| Compound | Symmetry | Case | Functional | Remark | Result |
|---|---|---|---|---|---|
| rock-salt ScP | Fm-3m | Se substituting for P, 1 in 27 | HSE | doubtful: it includes the strain energy of another functional's geometry | energy of substitution -1.0 eV |
| CaMgTi2O6 | Pmn21, orthorhombic | - | rigid-ion Morse (force field) | doubtful: the cell and its end members may not have kept one structure | enthalpy of mixing ΔH_mix from the Pnma end members CaTiO3 and MgTiO3 26.19 meV atom⁻¹ |
| MgY2Rh3 | P-3m1 | Ir substituting for Rh (next to 4 Mg and 4 Y), 1 in 18 | r2SCAN+SOC | - | density of states within about 0.4 eV of the Fermi energy 0.344 states/eV per atom |
| Cs2MoF5 | P4/mmm, tetragonal | - | PBEsol+DMFT | - | maximum PM-phase persistent d-shell moment 2.853 Bohr magnetons; max. d-shell μ_inst 2.949 Bohr magnetons |
| ordered Hf0.5Ti0.5N | C2/m, monoclinic | (1 0 0) surface, 4.6 Å film | PET-OMat-S (machine-learned potential) | - | surface energy γ 2.5 J m-2 |
| CoNi3Ag2Al6 | I4mm, tetragonal | - | GGA-PBEsol | - | longitudinal wave speed cL in a polycrystal 5.850 km s⁻¹; transverse elastic wave velocity in the polycrystal 2.985 km s⁻¹; Debye characteristic temperature from elastic data 423.0 K |
| ordered SrS0.2Se0.8 | I4/mmm, tetragonal | - | GGA-PBEsol | - | hole eff. mass (directional harmonic avg.) 0.425 m_e; GH 30.17 GPa; isotropic Young's modulus in the Voigt–Reuss–Hill (VRH) scheme 74.47 GPa; elastic modulus C11 84.62 GPa; elastic modulus C12 40.00 GPa |
| Sr4Au2N | I4/mmm, tetragonal | (1 0 0) surface, 12.6 Å film | HSE | - | electron work function 2.5 eV |